At the DFT-HSE06 level, the (001) surface of BaIr4Si4 (I4/m) (8.2 Å film) shows a density of states within about 0.2 eV of the Fermi energy of 0.356 states/eV per atom.
According to DFT-HSE06, the (010) surface of TiV6Mo5 (Cmmm) (19.4 Å film) has a density of states within about 0.2 eV of the Fermi energy of 0.792 states/eV per atom.